DFT results

the reaction CHCCHC* → CCHCC* + H* on Ru(10-15) by harmonic transition-state theory on rev-vdW-DF2 (remark: this method missed its lab check on barriers) -> log₁₀ of the forward rate constant k$_f$ (s⁻¹) at 200 °C 7.0, log₁₀ of the forward rate constant k$_f$ (s⁻¹) at 300 °C 8.1, log₁₀ of the forward rate constant k$_f$ (s⁻¹) at 400 °C 9.0, lg(k$_{rev}$/s⁻¹) at 300 °C, site-normalised, unit coverages 6.0
reaction ring-C6* → chain-C6* on Al-terminated θ-CuAl2(001), chain-C6: a chain of bare carbon atoms, ring-C6: a ring of bare carbon atoms by harmonic transition-state theory on rev-vdW-DF2 (remark: this method missed its lab check on barriers; the surface itself rearranges) -> log₁₀ of the forward rate constant k$_f$ (s⁻¹) at 200 °C 1.0, log₁₀ of the forward rate constant k$_f$ (s⁻¹) at 300 °C 3.2, log₁₀ of the forward rate constant k$_f$ (s⁻¹) at 400 °C 4.8
scission of surface-bound Mo(PF$_2$)$_2$(PF$_3$)$_2$ into surface-bound Mo(PF$_2$)$_2$(PF$_3$) and PF$_3$ on Mo(110) by harmonic transition-state theory on r2SCAN+rVV10//rev-vdW-DF2 (remark: the same calculation in rev-vdW-DF2 missed its lab check on barriers; only an estimate, as no saddle converged) -> log₁₀ of the forward rate constant k$_f$ (s⁻¹) at 200 °C 8.2, log₁₀ of the forward rate constant k$_f$ (s⁻¹) at 300 °C 9.2, log₁₀ of the forward rate constant k$_f$ (s⁻¹) at 400 °C 9.9
bond scission of adsorbed CH$_3$C(O)NCH$_2$ that gives CH$_3$C(O)NCH* and H* on rhodium (111) by harmonic transition-state theory on r2SCAN+rVV10//rev-vdW-DF2 (remark: the same calculation in rev-vdW-DF2 missed its lab check on barriers; the slab's lower magnetic state isn't used) -> log₁₀ of the forward rate constant k$_f$ (s⁻¹) at 200 °C 7.2, log₁₀ of the forward rate constant k$_f$ (s⁻¹) at 300 °C 8.3, log₁₀ of the forward rate constant k$_f$ (s⁻¹) at 400 °C 9.1, lg(k$_{rev}$/s⁻¹) at 300 °C, site-normalised, unit coverages 7.1, log10 of the reactive sticking coefficient at 300 °C 0.0